DFT-LDA run on Fe5Rh3 [Im-3m] finished: bulk elastic modulus = 226 GPa
DFT (PBEsol) run on HgZn2Te3 [No. 156] finished: bulk elastic modulus = 47 GPa